Simulation summary

Q: What does DFT-r2SCAN give for AuInGa (R-3m)?
A: The photon-energy span of the hyperbolic band is 0.00 eV, the C* value in CIELAB colour space is 9, the CIE L* is 87, the colour coordinate a* is -3, the color coordinate b* is -8 and the plasma energy (minimum over polarisation directions) is 7.29 eV.

Q: What does DFT-r2SCAN give for AlPd2Sr2 (Immm)?
A: The photon-energy span of the hyperbolic band is 0.00 eV, the C* value in CIELAB colour space is 14, the CIE L* is 82, the colour coordinate a* is -4, the color coordinate b* is 13 and the plasma energy (minimum over polarisation directions) is 1.89 eV.